Simulation summary

Calculations on As$_6$GeIn$_5$Rb$_6$ (P$\bar{1}$, No. 2) (intermediate pair) with HSE06 (remark: doubtful: it includes the strain energy of another functional's geometry) yield a pair binding energy (negative = bound) of -0.141 eV.
Calculations on Ag$_{15}$Au$_6$Ni$_2$Zn$_{10}$ (P1, No. 1) (dopants far apart) with vdW-DF2 (remark: doubtful: it includes the strain energy of another functional's geometry) yield a pair binding energy (negative = bound) of 0.096 eV.
Calculations on Na$_2$H$_6$N$_4$C$_4$O$_5$F (Cm, No. 8) (intermediate pair) with HISS (remark: doubtful: it includes the strain energy of another functional's geometry) yield a pair binding energy (negative = bound) of -0.958 eV.
Calculations on C$_8$Mg$_7$N$_{16}$Y (C2/m, No. 12) (intermediate pair) with PBEsol (remark: doubtful) yield a pair binding energy (negative = bound) of -1.655 eV.
With PBEsol, we obtain for CS$_7$Zn$_8$ (P6$_3$mc, No. 186) (dopants far apart) (remark: doubtful) a pair binding energy (negative = bound) of -0.292 eV.
Calculations on IMg$_2$Pb$_4$Se$_5$ (P2/m, No. 10) (closely spaced dopants) with PET-OMat-S (machine-learned potential) (remark: doubtful: the cells may differ in a second way, such as a distortion that only some of them made, so their differences needn't come from the stated change) yield a pair binding energy (negative = bound) of 0.188 eV.
Calculations on PPd$_6$S$_7$Y$_2$ (R3, No. 146) (dopants far apart) with PET-OMat-S (machine-learned potential) yield a pair binding energy (negative = bound) of 0.015 eV.
With BEEF-vdW, we obtain for As$_2$Ga$_6$In$_6$N$_9$P (P3m1, No. 156) (dopants far apart) (remark: doubtful: it includes the strain energy of another functional's geometry) a pair binding energy (negative = bound) of 0.312 eV.
Calculations on Mg7PdC4 (Amm2) (middle pair) with PBEsol+SOC (remark: doubtful: it includes the strain energy of another functional's geometry) yield a pair binding energy (negative = bound) of -0.646 eV.
Calculations on C$_9$Mo$_8$Sr (R3m, No. 160) (dopants far apart) with r²SCAN-L (remark: doubtful: it includes the strain energy of another functional's geometry) yield a pair binding energy (negative = bound) of -0.757 eV.
Calculations on As$_5$Co$_3$La$_3$Ni$_3$P (P1, No. 1) (intermediate pair) with PBEsol (remark: doubtful: the reference from which the result counts may be unsound) yield a pair binding energy (negative = bound) of 0.154 eV.
Calculations on Mo$_2$Si$_4$V$_9$Zr (P1, No. 1) (dopants far apart) with PET-OMat-S (machine-learned potential) (remark: doubtful: the cells may differ in a second way, such as a distortion that only some of them made, so their differences needn't come from the stated change) yield a pair binding energy (negative = bound) of -0.535 eV.
With HSE06, we obtain for O$_{16}$PdSi$_7$ (P1, No. 1) (dopants far apart) (remark: doubtful: the cells may differ in a second way, such as a distortion that only some of them made, so their differences needn't come from the stated change) a pair binding energy (negative = bound) of -0.220 eV.
With HSE06, we obtain for Pd2Au16In9 (Cm) (middle pair) (remark: doubtful: it includes the strain energy of another functional's geometry) a pair binding energy (negative = bound) of -0.071 eV.
Calculations on Mo4MgAl19 (P1) (close pair) with HSE06 (remark: doubtful: it includes the strain energy of another functional's geometry) yield a pair binding energy (negative = bound) of 0.202 eV.
With HSE06, we obtain for Al$_{16}$As$_5$P$_{10}$Si (P1, No. 1) (closely spaced dopants) (remark: doubtful: it includes the strain energy of another functional's geometry) a pair binding energy (negative = bound) of -0.983 eV.